BrIPb (Pnma, orthorhombic), Tm-on-Pb substitution / r²SCAN+rVV10 with HSE06 band edges (remark: further charges may be stable; 4f levels left out) / transition level above valence band (+1/-1): 2.85 eV / transition level below conduction band (+1/-1): 0.41 eV
CaTa$_2$O$_6$ (calcium metatantalate) (No. 12), (010)-oriented surface, top layer CaTa$_2$O$_6$, then CaTa$_2$O$_6$, from the bulk band edges / DFT-r2SCAN / ionization potential: 7.10 eV
rhombohedral dysprosium oxide fluoride, O vacancy (VO) / r²SCAN with HSE06 band edges (remark: further charges may be stable) / unpaired electrons (charge +2): 0.00 / unpaired electrons (charge +1): 1 / unpaired electrons (charge 0): 0.00 / unpaired electrons (charge -1): 1 / unpaired electrons (charge -2): 0.00
Ta2O5 (Cm), F on O's site, site 4b at 0.43 0.27 0.38, in the growth that favours it most / r²SCAN with HSE06 band edges (remark: further charges may be stable) / formation energy with Fermi level in mid gap: 0.42 eV